crystal; space group; case; method; remark; result
ordered Mg₀.₁₂₅Zn₀.₈₇₅Se; F4̄3m; Ru-on-Zn substitution, an ordered alloy, on the 4b site with 4 Se neighbours at a mean 2.47 Å; DFT-r2SCAN; this charge state isn't settled; QTAIM charge of the Ru atom with the defect in the 0 charge state 0.65 e
ordered Mg₀.₂₅Zn₀.₇₅Se; P4̄3m; Ru-on-Mg substitution, an ordered alloy; DFT-r2SCAN; -; "QTAIM charge of the Ru atom with the defect in the +2 charge state 0.60 e; QTAIM charge of the Ru atom with the defect in the +1 charge state 0.56 e; QTAIM charge of the Ru atom with the defect in the -1 charge state 0.36 e"
MgAl2O4 spinel; Fd-3m; Ru on Mg's site; DFT-r2SCAN; -; "QTAIM charge of the Ru atom with the defect in the +4 charge state 2.16 e; QTAIM charge of the Ru atom with the defect in the +3 charge state 1.96 e; QTAIM charge of the Ru atom with the defect in the +2 charge state 1.74 e; QTAIM charge of the Ru atom with the defect in the +1 charge state 1.64 e; QTAIM charge of the Ru atom with the defect in the 0 charge state 1.20 e; QTAIM charge of the Ru atom with the defect in the -1 charge state 0.63 e"
zinc-blende InSb; F-43m; interstitial Ru; r2SCAN+rVV10; the guest may have taken a host atom's site; QTAIM charge of the Ru atom with the defect in the +2 charge state -0.32 e